Calculated properties

dissociation step *SiH(CH3)2 → *SiHCH3 + *CH3 on the (111) facet of Pt
functional: optB88-vdW//rev-vdW-DF2
remark: the same calculation in rev-vdW-DF2 missed its lab check; an earlier saddle may be higher; a reactant or product has no intact minimum; further bonds break past the saddle
activation energy from the adsorbed reactant: 0.17 eV

otherwise H-covered Si(001)-2×1, band of the Si-Cl stretch of Cl bonded to Si (mixed with the antisymmetric Si-C stretch of C bonded to four Si; 2 modes per cell) at the reacting site after the step SiH2Cl2(g) → SiH2Cl* + Cl* (at the two atoms of one dimer (bare Si and bare C)), 2.4 nm² cell
functional: GGA-PBEsol
remark: not checked against measurements; the product may have lower forms; less sure, as it couples to atoms that were held
IIR per cell (E ⊥ surface): 20 km/mol

free-standing rutile (P42/mnm) GeO2(110) slab with 8 cation layers, no adsorbates
functional: r2SCAN+rVV10
remark: not checked against measurements
surface energy γ (mean of both faces): 1.46 J m⁻²
energy with the rutile-structured bulk (P42/mnm) taken as zero: 203.5 meV per cation
absolute vacuum-level difference between the two surfaces: 0.00 eV

a-GaZnO (Ga:Zn = 5:1), O atom (bonded to 2 Ga and 2 Zn; 3.17 Å from the defect) at an O vacancy holding one H (charge -1; as H on metal; the missing O was bonded to 3 Ga; nearest metals Ga at 1.6 Å, Ga at 1.7 Å, Ga at 2.2 Å, Ga at 3.2 Å and Ga at 3.3 Å)
functional: HSE06 on r2SCAN geometries
remark: such values missed their lab check; a learned potential made the glass; metals trap two of the electrons; the sign means little, as η is near 1
C_Q(¹⁷O): -2.85 MHz

(10-10) LaCl3, reaction La* + NMe3(g) → La(NMe3)* at a top La atom (originally bonded to 8 Cl), in-plane supercell area: 1.96 nm2
functional: rev-vdW-DF2//r2SCAN+rVV10
remark: not checked against measurements
ΔE_rxn for the ligand-uptake step: -0.91 eV

bare θ-TaN(0001), ending in Ta, surface Ta atom (bonded to 3 N, and to O and C of the adsorbate; level with the adsorbate-free surface's top heavy atom; Ta-N 2.22 to 2.27 Å, Ta-adsorbate O 2.09 Å, Ta-adsorbate C 2.36 Å) beside reacted acetic acid (split into C2H3O (on Ta), O (on Ta) and H (on Ta)), at a coverage of 1.12/nm²
functional: PBEsol ΔSCF on r2SCAN+rVV10 geometries
remark: its lab check passed, but had no case like this; the surface is metastable, as it has a lower form; other products may be lower
Ta 4f7/2 CLS relative to the substrate component: -0.10 eV

the reaction SiH3CH3* → SiH2CH3* + H* on Ni/Si-terminated NiSi(111) precovered with 6.9 Cl per nm², 1.16 nm² cell
functional: harmonic transition-state theory on RPBE//rev-vdW-DF2
remark: the layer rearranges into a higher form than its reference, and a lower one may exist; the saddle has no imaginary mode on a rigid slab; the surface itself rearranges
log10 of the backward rate constant in site⁻¹ s⁻¹ at 300 °C and unit coverages: 8.7

CH2CH2OH adsorbed on Ru(0001) precovered with 2.9 PF3 per nm², 1.02 nm² cell
functional: rev-vdW-DF2
Bader charge on the adsorbate (net): -0.17 e
adsorbate-induced work function change: -0.61 eV
highest harmonic wavenumber of the adsorbate: 3598 cm^-1